hydroxylated wurtzite ZnO(10-10), with 3.0 terminal OH, 3.0 bridging OH and 3.0 H2O per nm², surface O atom (bonded to H and Zn, and to Ti of the adsorbate; accepting an H bond from O; 0.1 Å above the adsorbate-free surface's top heavy atom) beside the adsorbed product of the step O-H* + TiCl4 → O-TiCl3* + HCl, coverage 0.75 per nm² by r²SCAN+rVV10 (remark: the product may have lower forms) -> interatomic distance between bonded O and H atoms 0.97 Å, interatomic distance between bonded O and Zn atoms 1.96 Å, O–Ti(ads) bond length 2.09 Å, H···A contact length of the accepted hydrogen bond (D = O) 1.94 Å
(100) facet of HfF4, ligand transfer F* + Ti(NMe2)4 → NMe2* + TiF(NMe2)3, which hands NMe2 to a top Hf atom (originally bonded to 6 F), 1.52 nm² slab cell by r²SCAN+rVV10 (remark: this method missed its lab check on barriers; a higher saddle may lie on the way; a lower path may exist; a more strongly bound state lies off this path) -> overall energy barrier, desorption included (largest energy rise from any state to any later state) 1.50 eV
amorphous 1:4:1 indium-gallium-zinc oxide, Ga atom (bonded to 5 O; 2.79 Å from the defect) at interstitial H (charge +1; as a hydroxyl; nearest metals Ga at 2.4 Å, Ga at 2.4 Å, Ga at 2.8 Å, Zn at 2.9 Å and Ga at 3.0 Å) by DFT (r2SCAN) (remark: such values missed their lab check; a learned potential made the glass) -> ⁷¹Ga QCC (C_Q) -17.3 MHz, quadrupole asymmetry parameter η 0.88
Ge dangling bond (backed by three Ge) with added F near the interface of GeO2 on Ge(001) (model 2), 0.0 Å deep in Ge, measured from interface 2 by hybrid DFT (HSE06) (remark: one site in one model; the site was built around H, so may be tight; a lower structure may be missing; not checked against measurements) -> ΔE_pass (molecular F2 reference, EF at Ge midgap, negative if exothermic) -3.18 eV, passivation reaction energy ΔEr (products minus reactants, HF source, 1/2 H2 by-product, EF at mid-gap of Ge) -0.27 eV
atomic N adsorbed on Mo(110) precovered with 2.3 (Cp) per nm², 1.75 nm² cell by rev-vdW-DF2 (remark: this method missed its lab check on clean surfaces) -> E_form using NH3 gas and H2 gas as references -1.09 eV
CuAl2 (space group I4/mcm), randomly placed Ru atoms on Cu sites, 2.9 per 100 lattice sites, or 9% of the Cu sites, atoms at rest, averaged over directions by PBEsol + Kubo-Greenwood -> ρ_res 18.5 uOhm cm, specific residual resistivity of the defects ρ0/c 6.5 μΩ cm per % of sites
lone W adatom on stepped Mg(0001) at the B step (triangular microfacet) by transition-state theory on RPBE with r²SCAN+rVV10's prefactor (remark: the same calculation in r2SCAN+rVV10 missed its lab check on barriers; the adatom is metastable, as it's lower once it enters or rearranges the surface; functionals disagree on its spin; the prefactor is assumed, and may be tenfold off; only a scale, as the barrier is under 3 kT) -> hopping rate per path along the step edge, at its foot, at 400 °C 8.4e+10 s⁻¹
TaN (tantalum nitride) (space group #189), In diffusion by exchange with a vacancy, occupying the Ta lattice site, associated with a missing Ta atom by RPBE on r²SCAN geometries (remark: the same calculation in r2SCAN missed its lab check; may not be converged with the cell's size) -> activation energy of diffusion at a fixed vacancy concentration 4.45 eV
regular Zr-O bond in the interfacial region of orthorhombic Hf0.5Zr0.5O2(100) on amorphous SiO2, 0.6 Å into the orthorhombic Hf0.5Zr0.5O2 from interface 1, total charge 0, reaction: Zr-O + H2O → Zr-OH + H-O by DFT (r2SCAN) (remark: one path at one site in one model; a route with other bond changes is lower; only H's modes are counted, with one too many at the saddle; not checked against measurements) -> ΔE_ZPE‡ (forward, H) -0.123 eV, zero-point correction to the forward migration or reaction barrier for ²H -0.087 eV, ZPE correction to the reverse activation energy (H) -0.097 eV, zero-point energy correction to the reverse barrier for deuterium -0.069 eV, zero-point energy contribution to ΔE of reaction, with hydrogen -0.025 eV, reaction-energy shift from zero-point motion for ²H -0.018 eV
hydroxylated anatase TiO2(001), with 4.7 terminal OH per nm², recoil ejection of OH from the surface, kick along the outward normal to the group OH as a whole, which has 1 O-Ti bond to the surface and whose O lies 0.75 Å below the highest atom, 1.28 nm² cell at 0 K by RPBE on r²SCAN geometries (remark: not checked against measurements) -> energy required to fully detach neutral OH without re-optimisation of either fragment 4.82 eV
gaseous Sn(hmds)(OH), name: (bis(trimethylsilyl)amido)(hydroxo)tin by binary-encounter-Bethe (BEB) theory on Hartree-Fock orbitals with an ωB97M-V threshold (remark: not checked against measurements) -> electron energy at the peak of the ionisation cross section 72 eV
beta-gallium oxide (space group #12), Ag substituting for Ga, charge -1, spin 1/2, on the Ga site with 6 O at a mean 2.00 Å, about C1 symmetry, nucleus: Ga with 6 O at 1.90 to 2.09 Å, 3.08 Å from the atom with the most spin by DD-PBE0 on HSE06 geometries (remark: the isotropic part lacks core polarization) -> Fermi contact term for ⁶⁹Ga -14.1 MHz, axial hyperfine coupling constant b of ⁶⁹Ga (with A∥ = a + 2b) 0.34 MHz
pair of neutral Os and Hg atoms in vacuum, state: lowest found, energy reference: free atoms by scalar-relativistic ωB97M-V (remark: not checked against measurements) -> interaction energy at a separation of 1 Å 340.5 eV, interaction energy at a separation of 1.1 Å 214.9 eV
amorphous-phase In2O3, In atom (bonded to 5 O at 2.07 to 2.20 Å), quenched structure 7, no defects by LAK on r²SCAN geometries (remark: such values missed their lab check, which had only other elements; a learned potential made the glass) -> nuclear quadrupole interaction constant C_Q(¹¹⁵In) 77 MHz
amorphous HfO2 on amorphous Al2O3, O vacancy (charge +2; 5.1 Å into the amorphous Al2O3 from the interface; nearest its centre are O at 1.5 Å, Al at 1.9 Å and Al at 2.1 Å) in a stack by PBEsol on HSE06 geometries (remark: atoms' shifts narrowly missed their lab check; one small model of the interface; includes a wider rearrangement of the stack) -> defect-induced initial-state Al 2p CLS of a single atom at 2.6 Å from the centre of the defect 1.48 eV, initial-state contribution to the defect-induced O 1s binding-energy shift ΔEB of an individual atom 2.7 Å from the defect center (algebraically lower of 2 distinct shifts at that distance) 1.00 eV, defect-induced initial-state O 1s binding-energy shift for one atom 2.7 Å from the defect center (higher-valued of 2 site types at that distance) 1.36 eV, defect-induced initial-state O 1s CLS of a single atom at 2.9 Å from the centre of the defect 1.33 eV, defect-induced initial-state Al 2p CLS of a single atom at 2.9 Å from the centre of the defect 1.50 eV, defect-induced initial-state O 1s CLS of a single atom at 3.1 Å from the centre of the defect 1.12 eV
Al2O3 on cation-terminated In0.5Ga0.5As(001), O atom (bonded to 3 Al at 1.72 to 1.88 Å; 3.5 Å from the defect's centre; 2.8 Å into the amorphous Al2O3 from the interface) at a Ga dangling bond (backed by two As and one O) with added F (charge 0; at the interface) in a stack by r²SCAN ΔSCF on HSE06 geometries (remark: atoms' shifts narrowly missed their lab check; one small model of the interface; the alloy is an ordered stand-in) -> O 1s CLS vs. the same atom with the defect absent -0.25 eV